Calculated properties

Q: What does BEEF-vdW give for Mo2WMn6Si3 in C2/m?
A: The density of states within about 0.4 eV of the Fermi level is 0.607 states/eV per atom and the energy of mixing from WMn2Si and MoMn2Si in the P4/mmm structure is 0.426 meV/atom.

Task: estimate the rev-vdW-DF2 result for Hg replacing Al (Hg$_{\mathrm{Al}}$) in tetragonal AlPdPt$_{2}$ in #127 (1 in every 8 substituted).
Answer: density of states within about 0.4 eV of the Fermi level 0.587 states/eV per atom

Task: estimate the PBEsol result for orthorhombic AuGeRhS$_{4}$ in #74.
Answer: energy of formation -0.42 eV per atom

Task: estimate the TASK result for ilmenite-type CuO$_{3}$V in #148.
Answer: computed widest gap near the Fermi level 0.757 eV and computed gap between filled and empty levels 0.757 eV

Q: What does r2SCAN+D3(BJ) give for Cl replacing Se (Cl$_{\mathrm{Se}}$) in cinnabar-type mercury selenide (1 in every 12 substituted)?
A: The lattice constant a is 4.302 Å, the lattice constant c is 9.886 Å, the mean distance from the doped site to its 2 nearest neighbours is 2.691 Å and the change in volume per atom is -0.560 %.

Task: estimate the r²SCAN result for the tetragonal Co$_{2}$CsS$_{2}$(100) surface in #139 (t$_{film}$ = 7.4 Å) (remark: doubtful).
Answer: work function 3.19 eV

Q: What does r2SCAN+rVV10 give for a neutral missing Ag atom (v$_{\mathrm{Ag}}$) in tetragonal AgAlCoTi in #99 (supercell of 32 atoms)?
A: The density of states within about 0.4 eV of the Fermi level is 0.622 states/eV per atom, the spin polarisation near the Fermi level is 38.60 %, the net spin moment of the cell is 8.257 μB and the largest spin moment on one atom is 1.056 μB.

Task: estimate the r2SCAN+D3(BJ)-ATM result for the orthorhombic AuInSe$_{3}$Sn(110) surface in #63 (t$_{film}$ = 11.5 Å).
Answer: surface energy 0.46 J/m²

Q: What does r2SCAN+rVV10 give for Mn replacing Ni (Mn$_{\mathrm{Ni}}$) in tetragonal GaNi$_{2}$Sc$_{3}$ in #123 (1 in every 8 substituted)?
A: The substitution energy is 1.38 eV.

Q: What does r²SCAN give for the cubic Ca$_{8}$Rh(111) surface in #225 (t$_{film}$ = 12.7 Å)?
A: The work function is 2.85 eV.

Q: What does SevenNet-0 (machine-learned potential) give for Zr replacing Ti (Zr$_{\mathrm{Ti}}$) in orthorhombic AsCoTi in #62 (1 in every 8 substituted)?
A: The substitution energy is -0.14 eV.

Q: What does r²SCAN give for the (11-20) surface of LuCuO2 in R-3m (3.4 Å film)?
A: The electron affinity is 2.46 eV.

Task: estimate the vdW-DF-cx result for the hexagonal PSbZr$_{2}$(11$\bar{2}$0) surface in #194 (t$_{film}$ = 9.5 Å) (remark: doubtful: it includes the strain energy of another functional's geometry).
Answer: surface energy 1.89 J/m²

Q: What does PET-MAD-S 1.6 (machine-learned potential) give for the monoclinic Ge$_{2}$Si(100) surface in #10 (H-passivated thin film, t = 10.3 Å)?
A: The surface energy relative to the bulk and H2 molecules is 0.500 J/m².

Task: estimate the r2SCAN+rVV10 result for Sc2Ni2Zn in Immm.
Answer: density of states within about 0.2 eV of the Fermi level 0.593 states/eV per atom

Q: What does HSE06 give for the (010) surface of Pb5SSe3Te in Cm (8.7 Å film)?
A: The computed band gap is 1.75 eV.

Q: What does r²SCAN give for Sr2Rh4CuSb3 in P-4m2?
A: The density of states within about 0.4 eV of the Fermi level is 0.622 states/eV per atom.

Task: estimate the HISS result for the (100) facet of orthorhombic yttrium(III) telluride (Y$_{2}$Te$_{3}$) in #70 (t$_{film}$ = 8.6 Å).
Answer: electron affinity 3.87 eV

Q: What does HSE06 give for the cubic Ba$_{2}$GaSn$_{6}$(110) surface in #225 (t$_{film}$ = 10.8 Å) (remark: doubtful: the cell's symmetry or starting geometry may have kept it from a lower structure)?
A: The work function is 3.54 eV.

Q: What does LDA give for orthorhombic Ag$_{2}$Pd in #62?
A: The density of states within about 0.4 eV of the Fermi level is 0.373 states/eV per atom.

Task: estimate the HISS result for Se replacing S (Se$_{\mathrm{S}}$) (site 2 of 2) in triclinic As$_{2}$PS$_{3}$Y$_{6}$ in #2 (1 in every 9 substituted).
Answer: density of states within about 0.4 eV of the Fermi level 0.258 states/eV per atom

Q: What does HSE06 give for the (010) surface of ScGaN2 in C2/m (7.7 Å film) (remark: doubtful: the cell's symmetry or starting geometry may have kept it from a lower structure)?
A: The computed smallest direct gap is 1.355 eV.

Q: What does SCAN0 give for neutral Mg on the Ga site (Mg$_{\mathrm{Ga}}$) in rhombohedral AlGa$_{3}$Mg$_{2}$O$_{8}$ in #160 (supercell of 28 atoms)?
A: The computed widest gap near the Fermi level is 4.090 eV, the net spin moment of the cell is 1 μB and the largest spin moment on one atom is 0.391 μB.

Q: What does r2SCAN+rVV10 give for Nb replacing Mo (Nb$_{\mathrm{Mo}}$) (site 2 of 4) in tetragonal Mo$_{5}$W$_{3}$ in #99 (1 in every 20 substituted)?
A: The substitution energy is -0.33 eV.